Simulation summary

SnZnAg2Te2S2 in Fmm2
functional: r2SCAN+rVV10
modulus of elasticity in shear: 15 GPa
Young's modulus: 40 GPa

ThB2O5 in P21/c
functional: r2SCAN
E_ST(h⁺): 0.60 eV
STH level depth: 2.04 eV